First-principles data

IrRh2Se6 (C2/m, no. 12); r²SCAN; Vzz(Rh): -4.29 ×10²¹ V/m²; rhodium electric field gradient (EFG) asymmetry parameter: 0.74